Relaxed structures from a DFT study of Ni on Ga's site at the P core of the 30° Shockley partial in GaP (F-43m)

They can include metastable forms and reference structures, such as a clean host or a free molecule. Learned potentials proposed many of the starting structures, and made any amorphous part.

The defect in the dipole's cell (Ga287NiP288, charge +1, net moment 2 μB), relaxed in r2SCAN:
576
Lattice="20.6184 -18.908 0.9328 19.5518 18.908 -0.8187 0 0 15.4207" pbc="T T T"
P 12.015 9.041 -0.341
Ga 27.635 9.86 -0.276
P 16.532 5.893 -0.173
Ga 25.442 6.686 -0.19
P 18.739 9.032 -0.156
P 25.42 9.044 -0.198
Ga 14.259 9.822 -0.226
P 14.285 12.191 -0.204
P 21.07 2.744 -0.062
Ga 16.596 3.535 -0.108
Ga 23.284 3.535 -0.084
P 23.226 5.894 -0.141
Ga 18.764 6.673 -0.141
Ga 20.967 9.815 -0.15
P 20.971 12.174 -0.118
Ga 16.528 12.97 -0.131
Ga 23.193 12.957 -0.144
P 16.589 15.334 -0.052
P 23.213 15.317 -0.074
Ga 18.832 16.133 -0.024
P 12.469 -0.455 0.141
Ga 14.625 0.388 0.055
Ga 21.18 0.385 0.051
Ga 25.822 -2.753 0.241
Ga 12.469 -2.829 0.278
P 28.166 -6.677 0.393
P 30.425 -3.458 0.401
Ni 10.3 -6.055 0.456
Ga 30.406 -5.849 0.486
P 10.348 -3.851 0.453
P 8.154 -6.705 0.572
Ga 5.867 -2.795 0.687
Ga 32.694 -2.705 0.82
P 5.909 -0.418 0.821
Ga 3.761 0.422 0.925
P 39.63 -0.405 1.048
Ga 37.425 0.401 1.103
P 32.858 -0.354 1.209
P 4.061 2.77 1.153
Ga 6.333 3.534 1.218
P 6.386 5.898 1.319
Ga 33.162 3.617 1.438
P 33.199 5.963 1.473
Ga 8.64 6.656 1.501
P 9.223 -0.63 1.614
P 10.984 2.689 1.625
P 30.953 2.889 1.613
Ga 28.755 6.739 1.614
P 28.743 9.082 1.63
Ga 10.894 9.853 1.561
Ga 13.212 3.524 1.734
P 13.161 5.887 1.66
P 26.558 5.907 1.728
Ga 15.399 6.675 1.739
P 15.385 9.039 1.715
Ga 24.302 9.814 1.737
P 17.724 2.746 1.844
P 24.403 2.747 1.847
Ga 26.606 3.548 1.789
P 19.885 5.888 1.795
Ga 22.108 6.672 1.787
P 22.081 9.03 1.774
Ga 17.621 9.82 1.768
P 17.637 12.183 1.799
P 24.302 12.168 1.762
Ga 19.869 12.969 1.818
P 28.888 -0.394 1.906
Ga 19.947 3.53 1.855
P 19.917 15.331 1.896
Ga 22.145 16.129 1.879
P 15.651 -0.401 2.036
P 22.321 -0.405 1.982
Ga 11.305 0.364 1.994
Ga 17.863 0.391 1.996
Ga 24.529 0.389 1.952
P 18.008 -16.14 2.113
Ga 20.235 -15.343 2.083
P 20.231 -3.544 2.11
Ga 15.774 -2.758 2.132
Ga 22.455 -2.762 2.115
P 20.295 -12.983 2.161
Ga 15.865 -12.175 2.218
Ga 22.528 -12.199 2.173
P 15.866 -9.821 2.242
P 22.549 -9.836 2.202
Ga 24.785 -9.057 2.247
Ga 18.087 -9.042 2.201
P 18.063 -6.684 2.186
P 24.776 -6.694 2.223
Ga 13.585 -5.918 2.248
Ga 20.287 -5.903 2.173
P 13.567 -3.561 2.22
P 26.971 -3.541 2.206
Ga 29.2 -2.718 2.25
Ga 30.939 0.631 2.237
P 11.353 -6.685 2.317
Ga 27.012 -5.905 2.294
Ga 9.202 -2.925 2.291
P 29.279 -9.87 2.394
Ga 11.408 -9.038 2.353
P 31.533 -6.672 2.447
Ga 6.972 -5.968 2.493
Ga 33.785 -5.915 2.647
P 6.979 -3.617 2.559
Ga 7.221 0.376 2.628
P 33.839 -3.55 2.727
Ga 36.105 -2.777 2.819
P 2.728 -0.409 2.855
Ga 0.53 0.404 2.907
P 36.334 -0.417 3.016
Ga 34.147 0.371 3.104
P 7.503 2.699 3.133
P 34.249 2.76 3.317
Ga 32.091 6.741 3.415
Ga 9.78 3.439 3.478
P 9.775 5.83 3.46
P 29.858 6.025 3.54
P 12.015 9.04 3.514
Ga 29.881 3.704 3.551
Ga 12.013 6.659 3.562
Ga 14.258 9.824 3.631
Ga 27.632 9.837 3.577
P 14.35 2.74 3.704
P 27.727 2.76 3.705
P 16.528 5.889 3.682
P 23.229 5.891 3.713
Ga 18.76 6.672 3.714
Ga 25.444 6.685 3.661
P 18.741 9.034 3.697
P 25.417 9.041 3.655
Ga 20.97 9.819 3.705
P 14.279 12.193 3.654
P 20.983 12.181 3.733
Ga 16.522 12.969 3.729
Ga 23.21 12.97 3.707
Ga 27.798 0.379 3.847
P 21.075 2.743 3.792
Ga 16.587 3.529 3.751
Ga 23.288 3.532 3.77
P 16.576 15.332 3.815
P 23.258 15.334 3.776
Ga 18.816 16.13 3.837
P 19.006 -0.402 3.917
P 25.607 -0.407 3.916
Ga 14.474 0.39 3.934
Ga 21.213 0.387 3.902
P 21.332 -16.138 4.005
Ga 23.573 -15.342 4.019
Ga 19.113 -2.759 4.028
P 12.231 -0.42 4.04
Ga 16.906 -15.341 4.058
P 16.962 -12.979 4.128
P 23.64 -12.982 4.104
Ga 19.185 -12.192 4.097
P 19.198 -9.831 4.126
Ga 21.427 -9.049 4.126
P 21.408 -6.689 4.109
Ga 16.943 -5.903 4.11
Ga 23.64 -5.911 4.135
P 23.586 -3.551 4.065
P 16.898 -3.547 4.056
Ga 12.439 -2.774 4.136
Ga 25.814 -2.759 4.099
Ga 25.885 -12.205 4.169
P 25.915 -9.837 4.188
Ga 14.754 -9.044 4.179
P 14.722 -6.693 4.165
P 28.171 -6.672 4.246
P 30.44 -3.449 4.245
P 12.537 -9.823 4.255
Ga 28.159 -9.052 4.294
Ga 10.266 -5.904 4.292
Ga 30.411 -5.841 4.336
P 10.223 -3.517 4.323
P 8.064 -6.719 4.421
Ga 5.939 -2.795 4.533
P 6.185 -0.427 4.63
Ga 32.73 -2.738 4.659
Ga 3.938 0.394 4.745
Ga 31.009 0.627 4.726
P 39.58 -0.408 4.924
Ga 37.385 0.403 4.987
P 4.09 2.757 4.997
P 33.059 -0.411 5.05
Ga 6.349 3.525 5.057
P 6.395 5.893 5.162
Ga 33.187 3.625 5.263
P 33.206 5.972 5.324
Ga 8.644 6.657 5.348
P 30.994 2.873 5.425
Ga 10.894 9.856 5.414
P 10.944 2.67 5.506
P 13.15 5.874 5.519
Ga 28.752 6.74 5.491
P 28.742 9.082 5.496
Ga 13.193 3.505 5.599
Ga 26.605 3.548 5.618
P 19.885 5.889 5.648
P 26.556 5.907 5.584
Ga 15.393 6.667 5.594
Ga 22.107 6.671 5.639
P 15.383 9.032 5.569
P 22.078 9.028 5.628
Ga 17.621 9.815 5.622
Ga 24.298 9.808 5.592
P 24.291 12.163 5.625
P 29.074 -0.341 5.747
P 17.728 2.747 5.695
P 24.402 2.747 5.705
Ga 19.95 3.531 5.707
P 17.641 12.178 5.651
Ga 19.873 12.968 5.669
P 19.925 15.33 5.742
Ga 22.153 16.135 5.721
P 15.672 -0.405 5.832
Ga 17.876 0.392 5.816
Ga 24.516 0.389 5.833
Ga 20.227 -15.339 5.942
P 22.312 -0.406 5.856
P 17.999 -16.137 5.971
P 20.292 -12.979 6.017
Ga 22.524 -12.19 6.03
P 18.058 -6.682 6.044
Ga 20.284 -5.902 6.029
P 13.575 -3.566 6.044
P 20.23 -3.544 5.971
Ga 15.778 -2.762 5.973
Ga 22.453 -2.763 5.974
Ga 11.176 0.362 6.044
Ga 15.87 -12.17 6.07
P 15.866 -9.817 6.101
P 22.55 -9.829 6.057
Ga 18.088 -9.039 6.058
Ga 24.788 -9.05 6.104
P 24.784 -6.684 6.077
Ga 13.612 -5.923 6.1
Ga 27.023 -5.891 6.146
P 26.995 -3.523 6.056
Ga 29.23 -2.683 6.091
P 29.281 -9.869 6.246
Ga 11.417 -9.071 6.191
P 11.404 -6.728 6.184
P 31.531 -6.669 6.301
Ga 6.953 -5.973 6.375
Ga 9.159 -2.891 6.372
Ga 33.783 -5.916 6.511
P 6.951 -3.627 6.453
P 33.831 -3.549 6.6
P 2.763 -0.402 6.648
Ga 36.093 -2.767 6.685
Ga 0.561 0.405 6.719
Ga 7.083 0.405 6.682
P 36.278 -0.401 6.913
Ga 34.081 0.439 7.002
P 7.462 2.734 7.011
P 9.156 -0.599 7.061
P 34.241 2.8 7.178
Ga 9.757 3.461 7.348
P 9.766 5.845 7.318
Ga 32.091 6.74 7.272
Ga 29.891 3.602 7.372
P 29.878 5.956 7.389
Ga 12.01 6.663 7.418
P 12.016 9.042 7.367
Ga 27.62 9.83 7.435
P 16.533 5.896 7.537
Ga 25.436 6.677 7.516
P 25.41 9.031 7.511
Ga 14.261 9.82 7.486
P 14.288 12.187 7.508
Ga 27.899 0.431 7.641
P 14.373 2.741 7.557
P 21.069 2.742 7.648
P 27.714 2.778 7.555
Ga 16.597 3.54 7.602
Ga 23.282 3.532 7.623
P 23.221 5.889 7.569
Ga 18.764 6.675 7.568
P 18.74 9.034 7.554
Ga 20.967 9.815 7.56
P 20.971 12.175 7.592
Ga 16.532 12.968 7.581
Ga 23.192 12.959 7.566
P 23.213 15.318 7.636
P 16.593 15.332 7.661
Ga 18.837 16.132 7.689
P 18.967 -0.399 7.777
P 25.688 -0.394 7.753
Ga 14.627 0.396 7.765
Ga 21.181 0.385 7.762
P 21.342 -16.138 7.851
Ga 16.913 -15.334 7.919
Ga 23.583 -15.344 7.862
P 16.884 -3.542 7.915
P 23.6 -3.543 7.918
Ga 19.101 -2.756 7.885
Ga 25.831 -2.751 7.947
P 12.472 -0.443 7.851
P 16.962 -12.973 7.986
P 23.645 -12.984 7.95
Ga 19.187 -12.188 7.954
Ga 25.89 -12.213 8.017
P 19.201 -9.828 7.981
P 25.917 -9.843 8.041
Ga 14.748 -9.042 8.038
Ga 21.43 -9.046 7.982
P 14.72 -6.686 8.031
P 21.413 -6.685 7.964
Ga 16.939 -5.9 7.972
Ga 23.646 -5.905 7.989
Ga 12.494 -2.809 7.988
P 12.525 -9.816 8.121
Ga 28.159 -9.057 8.148
P 28.168 -6.675 8.101
P 30.424 -3.454 8.104
Ga 10.314 -6.057 8.162
Ga 30.407 -5.848 8.194
P 10.347 -3.744 8.166
P 8.07 -6.738 8.28
Ga 5.866 -2.792 8.397
Ga 32.694 -2.733 8.521
P 5.907 -0.415 8.532
Ga 3.759 0.422 8.636
P 39.642 -0.407 8.766
Ga 37.442 0.401 8.82
P 32.909 -0.373 8.902
P 4.059 2.771 8.863
Ga 6.33 3.539 8.928
P 6.385 5.901 9.029
Ga 33.191 3.632 9.14
P 33.201 5.975 9.186
Ga 8.64 6.656 9.211
P 9.215 -0.605 9.325
P 10.986 2.695 9.336
P 30.972 2.916 9.333
Ga 28.755 6.735 9.322
P 28.743 9.078 9.343
Ga 10.894 9.85 9.27
Ga 13.213 3.528 9.444
P 13.162 5.89 9.37
P 26.557 5.908 9.437
Ga 15.401 6.676 9.45
P 15.386 9.039 9.427
Ga 24.3 9.813 9.448
Ga 26.602 3.551 9.488
P 19.883 5.889 9.505
Ga 22.106 6.672 9.496
P 22.079 9.03 9.484
Ga 17.623 9.82 9.479
P 17.64 12.182 9.512
P 24.298 12.169 9.476
Ga 19.873 12.968 9.531
P 17.723 2.747 9.553
P 24.402 2.747 9.555
Ga 19.946 3.531 9.563
P 19.92 15.33 9.609
Ga 22.148 16.129 9.593
P 15.65 -0.4 9.745
P 22.326 -0.404 9.69
P 28.921 -0.393 9.658
Ga 11.305 0.372 9.705
Ga 17.861 0.392 9.704
Ga 24.536 0.391 9.658
Ga 30.979 0.64 9.746
P 18.015 -16.138 9.823
Ga 20.241 -15.341 9.794
P 20.234 -3.543 9.82
Ga 15.776 -2.758 9.844
Ga 22.458 -2.761 9.824
P 20.297 -12.98 9.871
Ga 15.87 -12.17 9.928
Ga 22.53 -12.197 9.883
P 22.55 -9.834 9.912
Ga 18.089 -9.039 9.912
P 18.062 -6.682 9.899
P 24.779 -6.69 9.932
Ga 20.288 -5.901 9.884
P 13.572 -3.561 9.933
P 26.98 -3.536 9.917
P 15.866 -9.817 9.954
Ga 24.787 -9.055 9.957
Ga 13.609 -5.92 9.974
Ga 27.016 -5.903 10.003
Ga 9.192 -2.893 10.02
Ga 29.219 -2.737 9.971
P 29.279 -9.87 10.104
Ga 11.417 -9.067 10.082
P 11.402 -6.722 10.116
P 31.533 -6.674 10.155
Ga 6.961 -5.961 10.224
P 6.976 -3.611 10.271
Ga 7.216 0.387 10.339
Ga 33.787 -5.923 10.358
P 33.839 -3.555 10.435
Ga 36.106 -2.781 10.529
P 2.733 -0.41 10.57
Ga 0.536 0.404 10.624
P 36.33 -0.417 10.729
Ga 34.154 0.398 10.805
P 7.5 2.706 10.844
P 34.259 2.774 11.026
Ga 32.094 6.743 11.138
Ga 9.78 3.44 11.19
P 9.775 5.831 11.171
P 12.015 9.039 11.225
Ga 29.859 3.706 11.26
P 29.859 6.024 11.251
Ga 12.013 6.658 11.273
Ga 14.258 9.823 11.343
Ga 27.632 9.839 11.29
P 14.35 2.74 11.414
P 27.711 2.772 11.417
P 16.528 5.889 11.393
P 23.227 5.892 11.422
Ga 18.761 6.672 11.425
Ga 25.441 6.688 11.37
P 18.742 9.033 11.409
P 25.417 9.042 11.365
Ga 20.971 9.819 11.416
P 14.279 12.193 11.367
P 20.987 12.181 11.448
Ga 16.523 12.968 11.44
Ga 23.215 12.97 11.423
P 21.073 2.744 11.5
Ga 16.587 3.529 11.461
Ga 23.284 3.535 11.477
P 16.576 15.332 11.526
P 23.26 15.334 11.49
Ga 18.817 16.129 11.548
P 19.004 -0.402 11.624
P 25.61 -0.407 11.625
Ga 14.473 0.39 11.643
Ga 21.209 0.388 11.607
Ga 27.789 0.404 11.566
P 21.334 -16.138 11.717
Ga 23.574 -15.342 11.731
Ga 19.113 -2.759 11.739
P 12.231 -0.42 11.749
Ga 16.922 -15.336 11.769
P 16.964 -12.975 11.839
P 23.641 -12.982 11.815
Ga 19.189 -12.19 11.807
P 19.199 -9.829 11.836
Ga 21.428 -9.048 11.836
P 21.41 -6.687 11.819
Ga 16.946 -5.904 11.831
Ga 23.643 -5.91 11.846
P 16.899 -3.547 11.768
P 23.589 -3.55 11.775
Ga 12.439 -2.774 11.849
Ga 25.819 -2.761 11.811
Ga 25.885 -12.206 11.881
P 25.915 -9.838 11.899
Ga 14.755 -9.043 11.895
P 14.727 -6.692 11.891
P 12.538 -9.822 11.988
Ga 28.158 -9.056 12.005
P 28.168 -6.675 11.957
P 10.223 -3.516 12.038
P 30.435 -3.466 11.964
P 8.065 -6.718 12.14
Ga 10.268 -5.904 12.053
Ga 30.411 -5.859 12.051
Ga 5.941 -2.794 12.247
P 6.188 -0.427 12.342
Ga 32.717 -2.759 12.362
Ga 3.942 0.394 12.46
P 39.575 -0.408 12.636
Ga 30.966 0.638 12.64
P 33.019 -0.409 12.718
Ga 37.378 0.404 12.701
P 4.091 2.757 12.709
Ga 6.35 3.524 12.771
P 6.395 5.892 12.874
Ga 33.199 3.625 12.977
P 33.206 5.967 13.04
P 30.984 2.901 13.137
Ga 8.644 6.656 13.06
Ga 10.894 9.852 13.127
P 10.943 2.666 13.216
P 13.15 5.871 13.23
Ga 28.751 6.748 13.203
P 28.743 9.088 13.206
Ga 13.192 3.501 13.31
Ga 26.591 3.558 13.339
P 26.553 5.915 13.294
Ga 15.392 6.665 13.305
Ga 22.108 6.672 13.35
P 15.383 9.031 13.28
P 22.08 9.029 13.34
Ga 17.621 9.814 13.333
Ga 24.301 9.81 13.305
P 24.302 12.163 13.342
P 17.728 2.746 13.405
P 24.393 2.749 13.412
Ga 19.95 3.531 13.417
P 19.886 5.889 13.359
P 17.64 12.178 13.362
Ga 19.873 12.967 13.38
Ga 22.154 16.134 13.432
P 15.671 -0.406 13.541
P 29.023 -0.363 13.472
Ga 17.875 0.391 13.526
Ga 24.5 0.39 13.538
P 19.925 15.33 13.453
P 22.302 -0.407 13.559
P 18 -16.138 13.685
Ga 20.229 -15.339 13.654
P 20.292 -12.979 13.728
Ga 22.525 -12.191 13.741
Ga 20.287 -5.904 13.742
P 20.229 -3.545 13.681
Ga 15.776 -2.764 13.684
Ga 22.452 -2.763 13.684
Ga 15.872 -12.171 13.783
P 15.867 -9.819 13.813
P 22.549 -9.83 13.768
Ga 24.787 -9.051 13.815
Ga 18.089 -9.041 13.77
P 18.063 -6.684 13.758
P 24.783 -6.686 13.789
Ga 13.588 -5.925 13.821
P 13.571 -3.567 13.757
P 26.991 -3.526 13.771
Ga 29.232 -2.713 13.819
Ga 11.176 0.356 13.755
Ga 11.408 -9.033 13.921
Ga 27.022 -5.896 13.86
P 29.281 -9.87 13.957
P 11.361 -6.682 13.988
P 31.531 -6.674 14.016
Ga 6.974 -5.976 14.105
Ga 9.171 -2.919 14.099
Ga 33.78 -5.911 14.221
P 6.954 -3.63 14.168
P 33.822 -3.54 14.312
Ga 36.085 -2.767 14.393
P 2.763 -0.403 14.358
Ga 0.559 0.404 14.429
Ga 7.091 0.394 14.394
P 36.242 -0.398 14.612
Ga 34.034 0.438 14.736
P 7.466 2.726 14.722
P 9.163 -0.621 14.771
P 34.231 2.796 14.895
P 9.766 5.843 15.028
Ga 32.088 6.74 14.988
Ga 9.758 3.459 15.058
Ga 29.874 3.608 15.115
P 29.872 5.96 15.097
Ga 12.01 6.661 15.129
P 14.37 2.735 15.268
P 27.7 2.778 15.263
Ga 27.854 0.429 15.376
P 18.966 -0.4 15.487
P 25.655 -0.397 15.455
P 21.342 -16.139 15.563
Ga 16.906 -15.338 15.631
Ga 23.583 -15.345 15.574
P 16.882 -3.543 15.625
P 23.594 -3.546 15.628
Ga 19.1 -2.757 15.595
P 16.96 -12.977 15.697
P 23.644 -12.985 15.661
Ga 19.185 -12.191 15.665
Ga 25.89 -12.215 15.729
P 19.201 -9.831 15.692
Ga 14.745 -9.041 15.749
Ga 21.429 -9.048 15.693
P 14.716 -6.686 15.741
P 21.413 -6.688 15.675
Ga 16.938 -5.902 15.682
Ga 23.645 -5.908 15.7
P 12.524 -9.816 15.831
P 25.916 -9.844 15.752
Ga 28.158 -9.058 15.86
